Calculated properties

Compound  Space group  Functional  Remark  Frequency of the lowest Γ-point optical mode (negative values denote imaginary frequencies) [cm⁻¹]
BaAu2P4  I4/mmm  vdW-DF-cx  -  29.68
3R-MoSSe  -  GFN1-xTB (tight binding)  doubtful: it relaxed to a cell whose proportions differ from the given one's by over 8%  170.3
CsNaWCl6  P312  DFT-r2SCAN  -  18.23
CuAu-type NbIr  -  HSE12s  -  151.1